Simulation summary

tetragonal SrLa$_4$Pd$_4$ [I4/m] by DFT-r2SCAN -> closest La–Pd contact distance 2.94 Å, closest Sr–Pd contact distance 3.19 Å
tetragonal ZnCoI$_4$ [I4$_1$/a] by r2SCAN+U+rVV10 -> closest Co–I contact distance 2.62 Å, closest Zn–I contact distance 2.62 Å
Ba2Ir4Si5 [Cmcm] by DFT-r2SCAN -> closest Ir–Si contact distance 2.32 Å, closest Ba–Si contact distance 3.32 Å
hexagonal ScZrIn [P6$_3$/mmc] by DFT-r2SCAN -> closest Sc–In contact distance 2.90 Å, shortest Zr–Zr bond length 3.11 Å